Calculated properties

| compound | symmetry | theory | remark | energy of mixing from SrCl2 and BaCl2 in the Fm-3m structure [meV/atom] |
|---|---|---|---|---|
| BaSrCl4 | P4/mmm | HSE06 | doubtful: it includes the strain energy of another functional's geometry | 7.753 |